First-principles data

With HISS, we obtain for monoclinic LuAlNb2O8 [Cm, monoclinic] (remark: doubtful: it includes the strain energy of another functional's geometry) a mixing energy relative to AlNbO4 and LuNbO4 in the C2/m structure of 79.19 meV per atom.